DFT results

Within r2SCAN, substitutional nitrogen in alpha-germanium (at the measured lattice, charge -1, atom: Ge with 3 Ge at 2.46 to 2.47 Å and 1 N at 3.05 Å, 3.1 Å from the defect) is found to have a Bader charge of Ge (ground state) of 0.01 e and a change in the Bader charge of Ge (from the perfect crystal) of 0.01 e.